DFT (PBEsol) gives a PtIr2Er(201) slab in P4/mmm, No. 123 a surface energy γ of 2.11 J m⁻².

r2SCAN+rVV10 gives zinc-blende AlSb(110) deposited on tetragonal InGaSb2(112) [zincblende (110)] a W_sep of 1.35 J m⁻², a minimum atom–atom distance between film and substrate of 2.66 Å and a potential step due to the interface dipole of 0.0719 eV.

hybrid DFT (HSE06) gives aluminium antimonate in I41md, No. 109 a computed energy band gap of 3.46 eV.

DFT (r2SCAN) gives silicon(IV) oxide in R-3m, No. 166 a ρ_calc of 2.21 g/cc, a ΔE vs. competing phases of 30 meV/atom and an atomisation energy per atom of 6.44 eV per atom. Measurements on SiO2 (phase not stated) find a cohesive energy of 6.43 eV per atom (heats of formation). Measurements on SiO2 (α tridymite, C2/c) find a density of 2270 kg/m³.

r2SCAN+rVV10 predicts that P63mc GaN(0001)B on P-3m1 ZrS2(0001), fit 2 has a W_sep of 0.717 J m⁻², a minimum atom–atom distance between film and substrate of 2.29 Å and a potential step due to the interface dipole of -0.154 eV.

r2SCAN+rVV10 predicts that Pm-3m ScF3(110) on R3c BiFeO3(11-20) has a W_sep of 1.83 J m⁻², a minimum atom–atom distance between film and substrate of 1.97 Å and a potential step due to the interface dipole of 1.02 eV.

r2SCAN+rVV10 with HSE06 band edges predicts that hexagonal WSe2(0001) on a trigonal MgAl2C2(0001) substrate has a band offset VBM(WSe2) − VBM(MgAl2C2) of -0.820 eV and a band offset CBM(WSe2) − CBM(MgAl2C2) of -1.93 eV.

r2SCAN+rVV10 predicts that Pnma SrSnO3(010) on P42/nmc HfO2(001) has a W_sep of 1.65 J m⁻², a minimum atom–atom distance between film and substrate of 1.97 Å and a potential step due to the interface dipole of -0.765 eV.

HSE06+SOC gives the CdSe/Zn0.1875Cd0.0625Mg0.75Se heterojunction grown on Zn0.125Cd0.875Se(001) a band offset CBM(Zn0.1875Cd0.0625Mg0.75Se) − CBM(CdSe) of 1.02 eV, a band offset VBM(CdSe) − VBM(Zn0.1875Cd0.0625Mg0.75Se) of 0.503 eV, a computed band gap of CdSe of 1.37 eV and a computed band gap of Zn0.1875Cd0.0625Mg0.75Se of 2.90 eV.

DFT (r2SCAN) predicts that Ga2Y in P42/mmc, No. 131 has a bulk modulus of 84 GPa.

r2SCAN+rVV10 with HSE06 band edges predicts that cubic Li2Se(110) on a tetragonal Pb2ZrTiO6(110) [perovskite (100)] substrate has a band offset VBM(Li2Se) − VBM(Pb2ZrTiO6) of 1.36 eV.

r2SCAN+rVV10 predicts that Fm-3m MgS(100) on F-43m CuCl(110) has a W_sep of 0.568 J m⁻², a minimum atom–atom distance between film and substrate of 2.22 Å and a potential step due to the interface dipole of -0.787 eV.

r2SCAN+rVV10 with HSE06 band edges predicts that tetragonal MoSi2(001)/monoclinic HfO2(10-1) (remark: this method failed a lab check: a barrier's change between two metals on one substrate) has an n-type Schottky barrier of 1.71 eV and a p-type Schottky barrier of 3.96 eV.

DFT (r2SCAN) predicts that Ga2ZnNi5 in Cmmm, No. 65 has a heat of formation of -0.32 eV per atom.

r2SCAN+rVV10 with HSE06 band edges gives rhombohedral GaF3(10-14) on a cubic KBr(100) substrate a band offset VBM(GaF3) − VBM(KBr) of -4.45 eV and a band offset CBM(GaF3) − CBM(KBr) of -2.20 eV.

r2SCAN+rVV10 gives cubic NaF(100) deposited on cubic KBr(100), coincidence cell 2 a W_sep of 0.225 J m⁻², a minimum atom–atom distance between film and substrate of 2.84 Å and a potential step due to the interface dipole of -0.375 eV.

r2SCAN with HSE06 band edges gives the SiGe(001)–IrSi interface an n-type Schottky barrier of 0.754 eV and a p-type Schottky barrier of 0.280 eV.

r2SCAN+rVV10 gives tetragonal SrCu2O2(100) deposited on foordite SnNb2O6(100) a W_sep of 0.867 J m⁻², a minimum atom–atom distance between film and substrate of 1.89 Å and a potential step due to the interface dipole of -0.0689 eV.

r2SCAN+rVV10 gives MoTaC in Pnma, No. 62 (partner: sapphire(0001)) a work of adhesion to sapphire(0001) (r2SCAN+rVV10) of 2.02 J m⁻², a W_ad/W_coh on α-Al2O3(0001) (r2SCAN+rVV10) of 0.27 and an interfacial energy with sapphire(0001) (r2SCAN+rVV10) of 3.86 J m⁻².

revTPSS gives HfWC2 in P63/mmc (substrate: AlN(0001)) a misfit strain for the best simple lattice match to AlN(0001) of 0.1 %, a lattice mismatch strain on AlN(0001) (best symmetry-preserving match) of 0.1 %, a misfit strain for the best simple symmetry-preserving match to AlN(0001) of 0.1 % and a minimum matching area on AlN(0001) within 2% lattice mismatch of 8 Å².

r2SCAN+rVV10 with HSE06 band edges predicts that rhombohedral Fe2O3(01-12) on a trigonal GeO2(10-10) substrate has a band offset VBM(Fe2O3) − VBM(GeO2) of 1.66 eV and a band offset CBM(Fe2O3) − CBM(GeO2) of -0.331 eV.

r2SCAN+rVV10 gives cubic HfPdSn(110) deposited on cubic AlAs(110) a W_sep of 1.76 J m⁻², a minimum atom–atom distance between film and substrate of 2.46 Å and a potential step due to the interface dipole of -0.186 eV.

r2SCAN+rVV10 with HSE06 band edges predicts that rhombohedral KHoS2(10-14) on a tetragonal Bi2O2Se(103) substrate (remark: 4f levels left out) has a band offset VBM(KHoS2) − VBM(Bi2O2Se) of -0.0141 eV and a band offset CBM(KHoS2) − CBM(Bi2O2Se) of 2.22 eV.

r2SCAN+rVV10 predicts that orthorhombic perovskite NaMgF3(001) deposited on rhombohedral LaAlO3(10-14) has a W_sep of 2.31 J m⁻², a minimum atom–atom distance between film and substrate of 1.95 Å and a potential step due to the interface dipole of -0.256 eV.

r2SCAN+rVV10 gives cubic NbC(100) deposited on orthorhombic Cu2SnTe3(010) a W_sep of 0.756 J m⁻², a minimum atom–atom distance between film and substrate of 1.91 Å and a contact potential difference Φ(NbC) − Φ(Cu2SnTe3) of -0.898 eV.

a learned potential, on a structure that it relaxed and DFT didn't gives CsCl-type AlSc (partner: sapphire(0001), face: (1 1 1)) an interfacial adhesion work W_adh with α-alumina (0001) (MLIP energies and relaxed geometry, without DFT relaxation) of 2.89 J m⁻² and an adhesion-to-cohesion ratio on sapphire(0001) from a machine-learned interatomic potential (structure optimised by the potential, not by DFT) of 0.81.

r2SCAN+rVV10 with HSE06 band edges predicts that cubic NaF(100) on an orthorhombic Cs2S3(110) substrate has a band offset VBM(NaF) − VBM(Cs2S3) of -4.33 eV and a band offset CBM(NaF) − CBM(Cs2S3) of 2.08 eV.

r2SCAN+rVV10 with HSE06 band edges gives F-43m ZnTe(110) on Fm-3m RbBr(110) a band offset VBM(ZnTe) − VBM(RbBr) of 2.20 eV and a band offset CBM(ZnTe) − CBM(RbBr) of -1.12 eV.

r2SCAN+rVV10 predicts that a Hf(0001)/Sc2O3(110) stack has an interlayer distance at the interface of 1.18 Å.

r2SCAN+rVV10 predicts that Fm-3m PbS(110) on Immm RbO(001) has a W_sep of 0.453 J m⁻², a minimum atom–atom distance between film and substrate of 3.42 Å and a potential step due to the interface dipole of 2.41 eV.

HSE06 with spin-orbit coupling where it matters, at 300 K gives Tl3Cd8In2Te5F11 in P-4m2 (carriers: holes) a HSE06 hole DOS mass of 2.77 m₀.

r2SCAN+rVV10 with HSE06 band edges predicts that a Ti(0001)/SrHfO3(001) stack has an n-type Schottky barrier of 0.966 eV.